Simulation summary

Within r²SCAN with half a core hole, an O atom (neighbours In at 2.04 Å (which has 5 O), In at 2.24 Å (5 O), In at 2.26 Å (6 O), In at 2.29 Å (7 O); 2.7 Å from the defect) at an O vacancy (charge 0; the missing O was bonded to 4 In; nearest metals In at 1.6 Å, In at 1.8 Å, In at 2.4 Å, In at 2.5 Å and In at 3.7 Å) in amorphous In2O3 (a-In2O3) (remark: such values missed their lab check; a learned potential made the glass) is found to have a shift of the onset of the O K-edge absorption (relative to the same atom without the defect) of -0.22 eV and a shift of the centroid of the O K-edge absorption (relative to the same atom without the defect) of 0.08 eV.
Within scalar-relativistic r²SCAN, an isolated pair of neutral O and La atoms (lowest electronic state found, head-on collision, by centre-of-mass energy) (remark: not checked against measurements; r2SCAN's free La atom has a configuration that isn't the lowest in CCSD(T)) is found to have a distance of closest approach (at 1 eV) of 1.337 Å, a distance of closest approach (at 3 eV) of 1.307 Å, a distance of closest approach (at 10 eV) of 1.227 Å, a distance of closest approach (at 30 eV) of 1.099 Å and a distance of closest approach (at 100 eV) of 0.909 Å.
Within B2GP-PLYP-D3(BJ)//ωB97X-D3(BJ), the gas-phase dissociation SiMe2Cl → SiMe2 + Cl (remark: not checked against measurements) is found to have a bond dissociation energy at 0 K of 3.82 eV.
A germanium atom occupying a zirconium lattice site (Ge_Zr) in monoclinic zirconium dioxide [P2_1/c] (lowest-energy structure taken separately for each charge) was studied in r2SCAN (remark: not checked against measurements), where its lowest principal value of the elastic dipole (positive if it expands the crystal) (charge -2, Fermi level at the valence band top) equals 7.4 eV, its middle principal value of the elastic dipole (positive if it expands the crystal) (charge -2, Fermi level at the valence band top) equals 9.1 eV and its highest principal value of the elastic dipole (positive if it expands the crystal) (charge -2, Fermi level at the valence band top) equals 17.9 eV.
Within r²SCAN+rVV10, a Cl atom (bonded to Hf; Cl-Hf 2.40 Å; one of 2 alike) of intact adsorbed HfCl4 on amorphous SiO2 with 4.1 Si-CH3 groups/nm² (coverage = 0.69/nm2) (remark: one small patch, and a learned potential made the glass; at best metastable, as a reacted form is lower) is found to have a height above the adsorbate-free surface's top heavy atom of 0.1 Å.
the reaction CoCp2(g) + AlH(CH3)2(g) → CoAl(s) + 4 CH3CCH(g) + 1/2 H2(g) was studied in ωB97M-V with measured sublimation enthalpies and rev-vdW-DF2's formation energy of the solid (remark: this method missed its lab check), where its reaction enthalpy at 298 K equals 3.20 eV.
Within ωB97M-V//ωB97X-D3(BJ), the gas-phase dissociative electron attachment e⁻ + YCl2(OiPr) → YCl2⁻ + OiPr (remark: not checked against measurements) is found to have a thermochemical threshold energy at 0 K of 3.55 eV.
P migration by the interstitial mechanism in W [Im-3m] (at the highest saddle for diffusion in three dimensions, P next to 6 W) was studied in r2SCAN, where its vibrational energy ħω of P in the fixed host (lower of two modes across the path) equals 62 meV and its vibrational energy ħω of P in the fixed host (higher of two modes across the path) equals 74 meV.
Within PBEsol + Boltzmann transport with a constant mean free path, Bi3Se4 [R-3m] (r2SCAN-optimized geometry) (remark: the same calculation in r2SCAN missed its lab check; without dispersion, so weakly bound layers or chains may lie too far apart; so anisotropic that a polycrystal's value can lie far from the mean) is found to have an apparent carrier density from the size of the mean Hall coefficient at 295 K of 1.26 ×10²² cm⁻³ and a Hall mobility at 295 K per nm of mean free path of 1.50 cm²/(V s).
Within RPBE, CH2 adsorbed on Ir(111), with a quarter layer of O in fcc hollows (2×2) (coverage 0.98 per nm², intact) (remark: not checked against measurements; partly dissociated, with a bond stretched by over 18%; at best metastable, as a reacted form is lower in r2SCAN+rVV10) is found to have an adsorption energy (negative if bound) of -3.57 eV.
Within r²SCAN+rVV10, Cr (single atom) / free-standing pristine 1L 1T-PtSe2 (remark: this method missed its lab check) is found to have a binding energy (at its deepest site, against the free atom, positive if bound) of 2.48 eV and an energy relative to bulk Cr (at its deepest site) of 1.27 eV.
gaseous Os(PF3)4 was studied in ωB97M-V//PBE0-D3(BJ), where its energy of the triplet relative to the singlet equals 31.6 kJ/mol.
Aniline adsorbed on hydroxylated hexagonal La2O3(0001), with 10.0 OH per nm² (1.20 nm² cell) was studied in optB88-vdW//r²SCAN+rVV10 (remark: not checked against measurements; includes a rearrangement of the surface; the slab has a lower form; the surface has many forms, and lower ones may exist), where its molecular adsorption energy (negative if bound) equals -1.11 eV.
Within RPBE, Al2RhLi [Fm-3m] (remark: not checked against measurements) is found to have a squared Drude plasma energy of 49.3 eV².
single Li adatom on a freestanding 1T-SnS2 monolayer was studied in HSE06 (remark: depends on the cell's size; not checked against measurements), where its binding energy of the free neutral atom to the sheet (positive if bound) equals 2.57 eV.
Within DD-RSH-CAM, As on O's site in alpha-Al2O3 [R-3c] (remark: this method missed its lab check on levels) is found to have a zero phonon line (hole capture at charge -1) of 5.86 eV, a relaxation energy (hole capture at charge -1) of 1.16 eV, a mean phonon energy (hole capture at charge -1) of 86 meV, a lower bound on the Huang Rhys factor (hole capture at charge -1) of 13.5, a classical barrier to nonradiative capture (hole capture at charge -1) of 4.74 eV and an emission peak if radiative (hole capture at charge -1) of 4.69 eV.
V4O7 [P-1] was studied in RPBE//rev-vdW-DF2 (remark: open d shells are described poorly without a U; only collinear orders in a small cell were searched), where its net magnetic moment per formula unit equals 6 μB and its largest atomic moment equals 1.57 μB.
Within RPBE on r²SCAN geometries, substitutional iridium on an tungsten site in a-W39Si23N38 (averaged over sites) (remark: not checked against measurements; a learned potential made the glass) is found to have a substitution energy (against bulk Ir and bulk W) of -0.15 eV.
the SeMoS/SMoSe bilayer of Janus MoSSe in the AbA BcB configuration (sites labeled bottom to top, uppercase for anions and lowercase for cations) was studied in HSE06 on r²SCAN+rVV10 geometries (remark: not checked against measurements), where its valence band maximum relative to the vacuum above (at Γ) equals -5.111 eV, its share of the valence band maximum on layer 1 from the bottom equals 48 %, its share of the valence band maximum on layer 2 from the bottom equals 52 %, its conduction band minimum relative to the vacuum above (at K) equals -3.695 eV, its share of the conduction band minimum on layer 1 from the bottom equals 100 % and its share of the conduction band minimum on layer 2 from the bottom equals 0.00 %.
Within harmonic transition-state theory on RPBE//rev-vdW-DF2, cyclo[C(CC)CCH(O)CCHCH]* fragmentation to cyclo[CCCH(O)CCHCH]* + C2* on the (111) surface of molybdenum (remark: the saddle has no imaginary mode on a rigid slab; the barrier may be too low, as DFT didn't follow the whole path) is found to have a log10 of the forward rate constant in s⁻¹ (200 °C) of 3.3, a log10 of the forward rate constant in s⁻¹ (300 °C) of 5.0, a log10 of the forward rate constant in s⁻¹ (400 °C) of 6.2 and a log10 of the backward rate constant in s⁻¹ (300 °C, per site at unit coverages) of 4.5.
Within PBEsol ΔSCF on r²SCAN geometries, the mean line of the regular Ti atoms inside the electrode in a stack of m-phase HfO2(010) film between TiN(001) contacts with 7.5 added oxygen atoms per square nanometer (remark: one small model of the interface) is found to have a core-level Ti 2p3/2 binding energy (from the Fermi level, calibrated to one measured line) of 455.58 eV.
A Cl atom (in Cl2Si; bonded to Si, and to Ru of the surface) of reacted SiHCl3 (split into Cl2Si (on O and Ru), H (on Ru) and Cl (on Ru)) on Ru(0001) surface with a 1/4 ML p(2×2) oxygen adlayer in hcp hollow sites (coverage = 0.99/nm2) was studied in PBEsol ΔSCF on r²SCAN+rVV10 geometries (remark: not checked against measurements; other products may be lower), where its core-level Cl 2p3/2 binding-energy shift (relative to Cl bonded to Si in gaseous SiHCl3, after adding the adsorbate-free surface's work function) equals -2.41 eV.
Within r²SCAN+rVV10//rev-vdW-DF2, the decomposition of adsorbed Rh(acac)3 to adsorbed Rh(acac)2 and adsorbed acetylacetonate on the rhodium (111) surface precovered with 5.1 hydrogen atoms per square nanometer (1.57 nm² cell, acac: acetylacetonate) (remark: the same calculation in rev-vdW-DF2 missed its lab check on clean surfaces' barriers; the energy of spin polarization is rev-vdW-DF2's; DFT didn't follow the whole path; the slab's lower magnetic state isn't used; the clean surface's value is doubtful) is found to have an energy of the transition state less that on the clean surface, both relative to the gas of 0.31 eV.
The initial uptake of bis(cyclopentadienyl)cobalt after the inhibitor (dimethylamino)trimethylsilane (100 Pa; a layer with a one-molecule gap in each cell wherever it stays) on Cu(111) (clean) vs. a-SiO2 (4.1 OH nm⁻²) (precursor pressure at the surface 10 Pa) was studied in transition-state theory on r²SCAN+rVV10 (no better than guessing on published processes) (remark: this method missed its lab check on sticking probabilities; first steps on ideal surfaces, not a film's selectivity; one patch of a glass that a learned potential made; the slab has a lower form; this approach missed its lab check on selectivity; uptake on Cu(111) may be too high; uptake on SiO2 may be too high), where its log10 of the uptake rate on Cu(111) over that on SiO2 (150 °C) equals 11.8 and its log10 of the uptake rate on Cu(111) over that on SiO2 (250 °C) equals 9.5.
Within rev-vdW-DF2, the surface reaction Ni(CH2CHCH2)(CH2CHCH)_ads → Ni(CH2CHCH2)_ads + CH2CHCH_ads over Ni(111) (remark: this method puts whole depositions too far uphill) is found to have a reaction energy (each species adsorbed separately) of 0.31 eV.
Within r²SCAN ΔSCF on r²SCAN+rVV10 geometries, a Cl atom (bonded to Al; accepting 2 H bonds from N) of intact adsorbed AlMe2Cl on Si3N4 (amorphous, 4.3 NH2 + 4.3 NH per nm²) (coverage = 0.86/nm2) (remark: its lab check passed, but had no case like this; one small patch, and a learned potential made the glass; the surface is metastable, as it has a lower form) is found to have a core-level Cl 2p3/2 binding energy (from the vacuum level of the adsorbate-free surface, calibrated to one measured line) of 202.74 eV.
a rearranged form of bare monoclinic HfO2(001), after adsorbing 5.7 HBr per nm² (1.05 nm² cell) was studied in r²SCAN+rVV10 (remark: a rebuilt layer, which a real surface needn't reach; from a provisional projection), where its mean H-O ICOHP (added H bonded to 1 O) equals -9.04 eV and its mean H-O bond order ICOBI (added H bonded to 1 O) equals 0.75.
gaseous WCl3(NH2)⁺ (doublet, cation of: amidotrichlorotungsten) was studied in ωB97X-D3(BJ), where its zero-point energy equals 0.809 eV, its lowest harmonic wavenumber equals 56 cm-1 and its highest harmonic wavenumber equals 3578 cm-1.
the gas-phase ligand exchange RhCl(CO)2 + SiH(CH3)3 → RhH(CO)2 + SiCl(CH3)3 was studied in PBE0-D3(BJ)//ωB97X-D3(BJ) (remark: not checked against measurements), where its transition-state enthalpy at 298 K (relative to the separated reactants, singlet path, step 2 of 2) equals -54.7 kJ/mol.
Within PBE0-D3(BJ)//ωB97X-D3(BJ), dissociative ionization of gaseous Co(SiCl3)(CO)3 to Co(CO)3⁺ + SiCl3 + 2e⁻ by electron impact (remark: not checked against measurements; the double hybrid and the other functionals disagree) is found to have a thermochemical threshold energy at 0 K of 9.34 eV.
Within harmonic transition-state theory on r²SCAN+rVV10//rev-vdW-DF2, HfNBr2* → HfBr2* + N* on the Hf/N-terminated HfN(100) surface (remark: the same calculation in rev-vdW-DF2 missed its lab check on barriers; the program warned about an electronic state) is found to have a log10 of the forward rate constant in s⁻¹ (200 °C) of -20.1, a log10 of the forward rate constant in s⁻¹ (300 °C) of -14.3, a log10 of the forward rate constant in s⁻¹ (400 °C) of -10.3 and a log10 of the backward rate constant in s⁻¹ (300 °C, per site at unit coverages) of 6.3.
Within PBE0-D3(BJ), gaseous WOI is found to have a dipole moment of 1.51 D, a HOMO energy of -6.75 eV, a computed HOMO-LUMO gap of 3.70 eV, a zero-point energy of 8.0 kJ/mol and a standard entropy at 298 K of 328 J/(mol K).